[r2SCAN+rVV10] BaAg2SiSe4 (No. 23): highest phonon frequency = 429 cm-1, highest longitudinal phonon frequency at gamma = 429 cm-1, mean phonon frequency = 143 cm-1, Debye temperature of the mean phonon frequency = 275 K, widest phonon gap = 173 cm-1, zero point energy = 26.6 meV/atom